With HSE06, we obtain for an Ir(Zr) center in m-ZrO2 (charge +1, spin 1, about C1 symmetry, nucleus: O with 1 Ir at 1.85 Å and 2 Zr at 2.18 to 2.27 Å, 1.85 Å from the atom with the most spin) (remark: the ground state is unsure) an atomic p spin population ρp (PAW sphere) of 0.239 electrons.
Calculations on F on O's site next to a vacancy of O in θ-Al2O3 in C2/m (charge 0, spin 1/2, on the O site with 3 Al at a mean 1.83 Å and the O site with 3 Al at a mean 1.79 Å, about C1 symmetry, nucleus: O with 3 Al at 1.78 to 1.84 Å, 3.39 Å from the atom with the most spin) with HSE06 yield an atomic p spin population ρp (PAW sphere) of 0.016 electrons.